DFT results

| Crystal | Space group | Theory | E_form [eV atom⁻¹] |
|---|---|---|---|
| Fe7 Ni5 P4 | P1 | DFT-r2SCAN | -0.34 |